crystal; space group; case; theory; remark; result
monoclinic ScCu2AlO4; C2/m, monoclinic; -; MACE-MPA-0+D3(BJ) (machine-learned potential); -; cell volume per atom 11.4 Å³/atom
cubic Ni2ZnCu; Fm-3m, cubic; (110) surface plane, film 8.0 angstroms in thickness; GGA-PBE; doubtful; density of states within about 0.2 eV of the Fermi energy 0.566 states/eV per atom